[HSE] 4H-SiC in P63mc, interstitial Ru, net spin 1 μB at charge +1 and 0 μB at charge 0, in a metastable form at charge 0 (remark: one charge is never the lowest (negative U); a lower electronic state was found; the carrier changes its orbital on the way; such barriers missed their lab check, and real ones can be far lower): Marcus capture barrier (electron capture at charge +1) = 0.01 eV, Marcus capture barrier (hole capture at charge 0) = 1.38 eV